ordered AlAs₀.₅Sb₀.₅ (P3m1)
functional: DFT-PBEsol
C33: 126.3 GPa
C44: 25.69 GPa
ν_VRH: 0.276
empirically predicted hardness HV: 4.818 GPa
isotropic aggregate VP: 5.082 km/s
polycrystalline transverse sound velocity: 2.825 km/s

chalcopyrite ZnSiSb₂
functional: MGGAC
CBM effective mass: 0.37 m0

CuIn2AsTe2 (I-4m2)
functional: DFT-PBEsol
calculated electronic band gap: 0.00 eV

TiRu3 (P63/mmc)
functional: HISS
remark: without LO-TO splitting
highest Γ-point phonon frequency: 249 cm-1

TaNbMo2C2 (P3m1)
functional: r2SCAN-L
average DOS within approximately ±0.2 eV of the Fermi level: 0.371 states/eV per atom

vacancy-ordered double perovskite Cs2TeBr6 (Fm-3m), on the lattice of Cs2TeCl6
functional: DFT (LDA)
calculated minimum vertical band gap: 1.840 eV

SrCa2PbTeSe3 (Pm)
functional: DFT (r2SCAN)
calculated electronic band gap: 2.57 eV

InSbO₃ (Pna2₁)
functional: DFT-PBEsol
bulk modulus K: 30 GPa

HfNb₂Ti₃N₆ (P312)
functional: r2SCAN-L
formation enthalpy: -1.40 eV/atom

rubidium hydrosulfide (RbHS) (P2₁/m), at the lattice parameters of CsHS
functional: HSEsol
calculated minimum vertical band gap: 3.857 eV

LaYAuGe (Amm2)
functional: PET-MAD-S 1.6 (machine-learned potential)
minimum optical phonon frequency ω_min at the Γ point (imaginary modes negative): 54.75 cm-1

FrK₂F₃ (P3̄m1), +2.4% strain along [0001], no Poisson relaxation
functional: hybrid DFT (HSE06)
minimum optical phonon frequency ω_min at the Γ point (imaginary modes negative): 45.27 cm-1